{"formula": "CaIn2As2(10-14) slab", "sg": "#166", "case": "In-terminated, with As beneath", "xc": "r2SCAN+rVV10", "change in distance of the outermost In atoms from the slab midplane on relaxation [angstrom]": -0.55}
{"formula": "Cr(BF4)2(110) slab", "sg": "#15", "case": "F-terminated, with 3 F beneath", "xc": "r2SCAN+U", "change in distance of the outermost F atoms from the slab midplane on relaxation [angstrom]": 0.89}